Calculated properties

Formula & Space group & System & Functional & Remark & Result & experiment \\
\hline
YPd2Al3 & P6/mmm, No. 191 & - & BLYP & - & volume 18.7 Å³ per atom & - \\
InAlB2N4 & Pm & - & PET-MAD-S 1.6 (machine-learned potential) & - & volume 9.0 Å³ per atom & - \\
B2 NiAl & - & uniaxial strain ∥ [110]: +2% & PET-MAD-S 1.6 (machine-learned potential) & without LO-TO splitting & highest zone-center phonon 308 cm⁻¹ & - \\
PTe & I4/mmm, No. 139 & - & HSEsol & - & theoretical band gap 0.00 eV & - \\
LaSiAl & P63/mmc, No. 194 & with the lattice vectors of LaGaAl & r2SCAN & doubtful & density of states within about 0.2 eV of the Fermi level 0.307 states/eV per atom & - \\
La2Fe2Al2C & C2/m, No. 12 & - & HSE12s & - & theoretical band gap 0.00 eV & - \\
CaAg2La & Fm-3m, No. 225 & - & r2SCAN & - & formation energy -0.31 eV per atom & - \\
NaInTiF6 & P312, No. 149 & - & GW (G0W0 from HSE06) & - & theoretical band gap 6.44 eV & - \\
chalcopyrite ZnGeAs2 & I-42d, No. 122 & - & DD-RSH-CAM & - & theoretical smallest direct gap 1.065 eV & band gap 1.15 eV (chalcopyrite, at Γ) \\
Na2TlPS4 & I-42m, No. 121 & - & HSE06 & doubtful & hole mass (harmonic mean over directions) 0.716 m_e & - \\
MoN & P63/mmc, No. 194 & biaxially strained by +2.4% in the (10-10) plane & PBEsol & - & density of states within about 0.2 eV of the Fermi level 0.405 states/eV per atom; energy relative to the unstrained cell 27.55 meV/atom; mean in-plane stress, positive in tension 17.89 GPa & - \\
KGaSi & P-6m2 & - & r2SCAN & - & volume 27.0 Å³ per atom & - \\
ZrGaAl2 & I4/mmm & at 20 GPa & HSE06 & - & theoretical band gap 0.00 eV & - \\
RuNi3Ge2 & P4mm, No. 99 & - & HSE06 & - & theoretical band gap 0.00 eV & - \\
MgTeO4 & I-4, No. 82 & with the lattice vectors of MgSeO4 & HSE06 & - & theoretical band gap 5.10 eV & - \\
Rb2SeO2F4 & I4/mmm, No. 139 & - & r2SCAN & - & volume 17.4 Å³ per atom & - \\